Computed values

amorphous In-Ga-Zn-O (In:Ga:Zn = 2:1:1), O atom (neighbours Zn at 2.03 Å (which has 3 O), Zn at 2.04 Å (4 O), In at 2.19 Å (5 O), In at 2.23 Å (6 O); 2.52 Å from the defect) at interstitial H (charge -1; as H on metal; nearest metals Zn at 1.7 Å, In at 2.0 Å, Ga at 2.7 Å, In at 3.2 Å and In at 3.3 Å)
functional: LAK on r2SCAN geometries
remark: such values missed their lab check; a learned potential made the glass; usually not the lowest form at this charge
¹⁷O quadrupolar coupling constant C_Q: 1.69 MHz
quadrupole asymmetry parameter η: 0.57

a-Si:H (10% H, H$_{12}$Si$_{108}$ cell), reaction Si-H + H2 → Si-H + H2 of one molecule with one Si-H bond, attack on Si at one representative 1.5 Å bond, its nearest-neighbour distances being 1.50 Å to H and 2.33, 2.35 and 2.48 Å to Si, with the outgoing H attached to 1 Si
functional: r2SCAN on r2SCAN+rVV10 geometries
remark: the same calculation in r2SCAN+rVV10 missed its lab check on reaction energies; a learned potential made the glass; some cells of the glass have a lower form; an exchange, so it measures only a rearrangement of the glass
reaction energy (relative to the gas-phase molecule and pristine glass, by-product in the gas phase, negative if exothermic): 0.00 eV

amorphous Ga-Zn oxide (Ga:Zn = 1:2), Ga atom (bonded to 4 O; 3.66 Å from the defect) at an O vacancy holding one H (charge +1; as H on metal; the missing O was bonded to 2 Ga and 2 Zn; nearest metals Ga at 1.7 Å, Zn at 2.5 Å, Zn at 2.7 Å, Zn at 3.4 Å and Ga at 3.6 Å)
functional: r2SCAN
remark: not checked against measurements; a learned potential made the glass; includes a lasting rearrangement of the glass; without the cell's charged background, about 0.2 eV higher per unit of positive charge; with the core hole its sign may differ
initial-state Ga 1s core-level binding energy shift relative to the Ga average in the defect-free film: 0.50 eV
ΔE$_{B}$(Ga 1s, initial state) with respect to the same site in the defect-free cell: 0.27 eV

c-In$_{2}$O$_{3}$, N atom occupying an O lattice site neighboring a Si atom occupying an In lattice site, charge 0, on the In site with 6 O at 2.13 to 2.23 Å, atom: O with 1 Si at 1.72 Å and 3 In at 2.39 to 2.47 Å, 1.7 Å from the defect
functional: r2SCAN ΔSCF
remark: such values missed their lab check
O 1s XPS chemical shift relative to the defect-free host: 0.36 eV
initial-state contribution to the O 1s core-level shift relative to the perfect crystal: 0.12 eV
final-state contribution to the O 1s core-level shift relative to the perfect crystal: 0.24 eV

Zr grown pseudomorphically on TiN(111), with O filling all sites of the next N layer
functional: PBEsol
remark: the same calculation in r2SCAN+rVV10 missed its lab check on wetting; an idealized termination
energy change per atom on transferring metal from its unstrained bulk to monolayer 1 (negative when it wets): 0.47 eV
energy cost per atom of growing monolayer 2 from strain-free bulk metal: -0.21 eV
energy cost per atom of growing monolayer 3 from strain-free bulk metal: 0.08 eV
excess surface energy of the monolayer-covered substrate over the bare substrate, bulk-metal reference: 0.98 J m-2
per-atom atomization energy of the first adsorbed monolayer, to free atoms and the bare substrate: 6.32 eV

the reaction CH3CHCHC(CH3)O* → CH3CCHC(CH3)O* + H* on Al/Ni-terminated NiAl(110)
functional: r2SCAN+rVV10//rev-vdW-DF2
remark: the same calculation in rev-vdW-DF2 missed its lab check
E$_{a}$ from the adsorbed reactant: 0.87 eV
transition-state level on the energy profile, with the gas-phase reactant as zero: -0.71 eV

clean Mo(110) surface, reaction Mo(PhEt)2 → Mo(PhEt)* + PhEt* (Mo(PhEt)2 = bis(ethylbenzene)molybdenum) at a full inhibitor layer of pyridine (bound by pyridine → C5H4N* + ½ H2; 4.6 per nm²), 1.54 nm² surface unit cell, gas-phase pressure of 10 Pa
functional: transition-state theory on optB88-vdW//r2SCAN+rVV10
remark: not checked against measurements; a structure isn't fully relaxed; a surface atom is drawn up, over an unknown barrier; from a constrained structure, not a true saddle; the final products' energy is unknown; with estimated vibrations
log10 of the net turnover frequency in s⁻¹ at 150 °C, neglecting competing reactions: -70.3
log10 of the net turnover frequency in s⁻¹ at 250 °C, neglecting competing reactions: -57.1
log10 of the net turnover frequency in s⁻¹ at 350 °C, neglecting competing reactions: -48.0

quartz (SiO$_{2}$) (space group No. 154), Al atom occupying a Si lattice site neighboring a C atom occupying an O lattice site, charge state +3
functional: r2SCAN
remark: such values missed their lab check
O 1s binding energy shift relative to defect-free bulk in the initial-state approximation (single atom 1.1 Å from the defect centre): 6.93 eV
O 1s binding energy shift relative to defect-free bulk in the initial-state approximation (single atom 2.0 Å from the defect centre): 1.76 eV
O 1s binding energy shift relative to defect-free bulk in the initial-state approximation (single atom 2.1 Å from the defect centre): 1.56 eV
Si 2p binding energy shift relative to defect-free bulk in the initial-state approximation (single atom 3.3 Å from the defect centre): 3.90 eV
O 1s binding energy shift relative to defect-free bulk in the initial-state approximation (single atom 3.3 Å from the defect centre): 3.42 eV
Si 2p binding energy shift relative to defect-free bulk in the initial-state approximation (single atom 3.4 Å from the defect centre): 3.08 eV

polar orthorhombic (Pca21) ZrO$_{2}$ with Ca on 3.12% of the cation sites and compensating vacancies on 1.56% of the O sites, (001) epitaxial film, biaxial strain of +3%, alloy modelled by one Zr$_{31}$CaO$_{63}$ SQS, spatially uniform switching by oxygen transit through the metal planes, via Pbcm
functional: LDA
remark: the same calculation in r2SCAN+rVV10 missed its lab check; real films switch at far lower fields
theoretical intrinsic coercivity from the steepest slope of the polarization-reversal path, forward: 13.6 MV/cm
intrinsic switching field from the maximum slope of the energy path, backward: 13.6 MV/cm

wurtzite AlN with 50% Er on the cation sublattice, cell and ions relaxed to zero stress, one Al$_{24}$Er$_{24}$N$_{48}$ SQS cell, single ferroelectric domain
functional: LDA
remark: the same calculation in r2SCAN+rVV10 missed its lab check
d33: 42.0 pm/V
d31: -16.8 pm/V
d15: -2.9 pm/V
film piezoelectric modulus d33,f under substrate clamping, along c: 17.02 pm/V

α-AlF$_{3}$(01$\bar{1}$2) + 1 AlF$_{3}$, reaction Al(HCOO)2* + F* + HCOOH(g) → Al(HCOO)3* + HF(g) at the added Al atom (originally bonded to 5 F), cell area 1.92 nm²
functional: RPBE//r2SCAN+rVV10
remark: not checked against measurements; a state may be metastable
energy of reaction for ligand uptake: 0.59 eV

diamond cubic Si (space group Fd-3m), interstitial C next to interstitial N, charge 0, spin 1/2, about Cs symmetry, nucleus: Si with 4 Si at 2.32 to 2.36 Å, 3.36 Å from the atom with the most spin, mean of 2 alike
functional: DD-PBE0 on HSE06 geometries
remark: the isotropic part lacks core polarization
isotropic hyperfine interaction with the ²⁹Si nucleus: -52.8 MHz
anisotropic part b of the silicon-29 hyperfine interaction (where A∥ = a + 2b): -5.14 MHz

reaction Ru(Cp)* → Ru(cyclo[CCHCHCHCH])* + H* on Ru(0001) precovered with 3.9 N per nm², A = 1.02 nm²
functional: optB88-vdW//rev-vdW-DF2
remark: this method puts whole depositions too far uphill; the layer rearranges into a higher form than its reference, and a lower one may exist; the search may have missed a lower arrangement of the layer
reaction energy relative to isolated adsorbed species, without coadsorbate interactions: 0.82 eV

NiSi (space group No. 62), V$_{\mathrm{Ni}}$ migration, host-atom diffusion, axes with c > a > b, element-rich limits at μ$_{i}$ = μ$_{i}$(pure element) or where a vacancy formation energy reaches zero, other compounds neglected
functional: PBEsol on r2SCAN geometries
remark: the same calculation in r2SCAN missed its lab check; an upper bound; diffusion in real samples may be far faster
Q with thermal equilibrium vacancies (Ni-rich limit): 4.55 eV
Q with thermal equilibrium vacancies (Si-rich limit): 3.37 eV

hydroxylated monoclinic ZrO$_{2}$ ($\bar{1}$11) facet with 4.5 μ-OH groups per nm², C atom (bonded to 3 H and Si; one of 3 alike) of intact adsorbed SiMe3(NMe2), coverage 0.75 × 10¹⁴ cm⁻²
functional: r2SCAN on r2SCAN+rVV10 geometries
remark: a bond of the surface opens
Bader charge on C in the ground state: -0.69 e
Q$_{Bader}$ of C (final state, incl. core-hole charge): -1.40 e
adsorbate Bader electron gain in the core-hole state (overstates charge transfer): 0.09
CLS_max − CLS_min for C 1s over like atoms (initial state): 0.16 eV

the gas-phase dissociative electron attachment e⁻ + IrOF → IrF⁻ + O
functional: r2SCAN-D4//ωB97X-D3(BJ)
remark: not checked against measurements
thermodynamic threshold energy at 0 K: 4.26 eV

non-crystalline SiOCN with 11 atom % H (represented by Si$_{40}$O$_{40}$N$_{18}$C$_{10}$H$_{14}$), reaction Si-N + H2 → Si-H + H-N of one molecule with one Si-N bond, for one typical Si–N bond of length 1.71 Å, Si bound to 1 O and 3 N, departing N bound to 3 Si, Si–N–Si angles of 117° and 135° to this bond
functional: r2SCAN+rVV10
remark: the glass is a bond-switching model; the attacked bond doesn't fully break
zero-point energy correction to the reaction energy (relative to the free gas and the empty glass): 0.32 eV

H interstitial in amorphous In-Ga-Zn-O (In:Ga:Zn = 10:1:1), sample #7, 177 atoms
functional: r2SCAN
remark: a learned potential made the glass; the activation energy is too high, to judge by measurements
percolation threshold energy for long-range hopping above the most stable site, charge state +1: 1.31 eV

excess Bi atom in non-crystalline SiO$_{2}$, q = 0, average of the lowest-energy sites of the cells
functional: r2SCAN
remark: not checked against measurements; a learned potential made the glass
E$_{sol}$ (ref. bulk Bi): 2.33 eV
E$_{sol}$ vs. isolated Bi atom: 0.05 eV

monoclinic Ga$_{2}$O$_{3}$, missing O atom neighboring the H interstitial, O site in a shell of 4 Ga, mean radius 2.01 Å, charge states +3 and +2 with net moments of 0 μB and 1 μB respectively, the +2 state being metastable
functional: r2SCAN
remark: one charge is never the lowest (negative U); the pair isn't bound at some charges; the host also self-traps holes; such values missed their lab check
luminescence band width at 0 K for capture of a hole by the defect with charge +2: 0.44 eV

Si-substituted InAs (F-43m, 3.12% Si occupancy on the In site, 5.6×10²⁰ cm⁻³), periodically repeated neutral impurity, at the pure host's r2SCAN+rVV10 lattice constants, SOC not included
functional: TASK on r2SCAN geometries
remark: the same calculation in HSE06 missed its lab check
calculated doping-induced band gap change between the host-like band edges: -0.078 eV

single Nb atom on free-standing ML 1H-WS$_{2}$ with one empty S column, transition-state structure for through-plane migration across the sheet
functional: r2SCAN+rVV10
deformation energy of the sheet: 5.88 eV

alpha-Al$_{2}$O$_{3}$, Ca atom occupying an Al lattice site neighboring the H interstitial, charge 0, C1 symmetry, atom: the defect's H, with 1 O as neighbours
functional: r2SCAN
on-site force constant along the stiffest axis (all other atoms fixed): 40.8 eV/Å²
self-force constant along the middle principal axis with the rest of the lattice frozen: 5.07 eV/Å²
lowest eigenvalue of the single-atom Hessian (all other atoms frozen): 1.52 eV/Å²
harmonic zero-point energy difference (H minus D): 90 meV

monoclinic P21/c ZrO$_{2}$ doped with 6.25% Ce on the cation sites, epitaxially strained to the (111) plane of the polar phase at +3% biaxial strain, in its own lowest-energy orientation, single Zr$_{30}$Ce$_{2}$O$_{64}$ SQS
functional: r2SCAN+rVV10
average volume per cation: 34.87 Å3
average in-plane stress (positive = tensile, negative = compressive): 1.2 GPa

(10$\bar{1}$0) surface of AlN with one NH$_{2}$ group bonded to each outermost aluminum and one hydrogen atom to each outermost nitrogen, band of the symmetric N-H stretch of weakly hydrogen-bonded NH2 bonded to Al (4 modes per cell) at the reacting site before the step N-H* + Hf(NMe2)4 → N-Hf(NMe2)3* + HNMe2, simulation cell of 0.9 nm²
functional: r2SCAN+rVV10
remark: not checked against measurements
per-cell infrared absorption intensity for light polarized normal to the surface: 0.8 km/mol

Sm-doped, O-deficient tetragonal Hf$_{0.5}$Zr$_{0.5}$O$_{2}$ (P42/nmc) with Sm on 12.5% of cation sites and compensating vacancies on 3.12% of O sites, σ = 0, single SQS configuration, Hf$_{14}$Zr$_{14}$Sm$_{4}$O$_{62}$
functional: r2SCAN+rVV10
remark: the tetragonal cell is distorted, and is tetragonal only on average; nearer to cubic than to tetragonal
Born effective charge Z* of Sm (average): 4.11 e
Born effective charge Z* of Hf (average): 5.24 e
Born effective charge Z* of Zr (average): 5.35 e
Born effective charge Z* of O (average): -2.66 e

gaseous Cu(acac)2⁺, triplet, cation of: bis(acetylacetonato)copper
functional: PBE0-D3(BJ)//ωB97X-D3(BJ)
remark: the singlet is spin-contaminated, so the true gap is probably about twice this; a ground state's spin is unsure
triplet-to-singlet electronic energy change: 0.03 eV

non-crystalline Ga-Zn oxide of metal composition Ga:Zn = 5:1, O atom (bonded to 3 Ga; 3.54 Å from the defect) at interstitial H (charge -1; as a hydroxyl; nearest metals Zn at 2.4 Å, Ga at 2.4 Å, Ga at 2.9 Å, Ga at 3.1 Å and Ga at 3.6 Å)
functional: HSE06 on r2SCAN geometries
remark: such values missed their lab check; a learned potential made the glass; metals trap two of the electrons, and in HSE06 such forms are almost never as stable as charge +1; includes a lasting rearrangement of the glass
¹⁷O quadrupolar coupling constant C_Q: 6.18 MHz

the reactant complex of the gas-phase ligand exchange SiH3N(CH3)2 + Zn(C2H5)2 → SiH3CH2CH3 + Zn(N(CH3)2)(C2H5), singlet
functional: PBE0-D3(BJ)//ωB97X-D3(BJ)
remark: not checked against measurements
relative enthalpy ΔH at 298 K (isolated reactants taken as zero): -27.8 kJ/mol

one Li atom on free-standing monolayer 1H-WS2 with one S vacancy in the upper face, where it lands from above, in a periodic sheet of 80 atoms
functional: r2SCAN+rVV10
E$_{HOMO}$ vs. vacuum level on the side with the atom: -4.72 eV
E$_{LUMO}$ vs. vacuum level on the side with the atom: -4.10 eV

the reaction SiF4* → SiF3* + F* on Si-terminated hexagonal MoSi2(10-11)
functional: harmonic transition-state theory on RPBE//rev-vdW-DF2
log10 of the forward rate constant in s⁻¹ at 200 °C: -0.3
log10 of the forward rate constant in s⁻¹ at 300 °C: 1.9
log10 of the forward rate constant in s⁻¹ at 400 °C: 3.3
log₁₀(k_−1/s⁻¹), reverse step, per site with θ = 1 for each reacting adsorbate, T = 300 °C: 3.3
log₁₀ of the surface reaction probability per collision from the gas phase at 300 °C: -14.0

amorphous InGaZnO4 of low density (4.75 g/cm³), O atom (bonded to 1 Ga and 2 Zn; 3.69 Å from the defect) at an O vacancy holding two H (charge +2; as one H on metal and a hydroxyl; the missing O was bonded to 1 In, 1 Ga and 1 Zn; nearest metals Ga at 1.8 Å, In at 2.1 Å, Zn at 2.6 Å, Ga at 3.1 Å and Zn at 3.8 Å)
functional: LAK on r2SCAN geometries
remark: such values missed their lab check; a learned potential made the glass
¹⁷O quadrupolar coupling constant C_Q: 4.32 MHz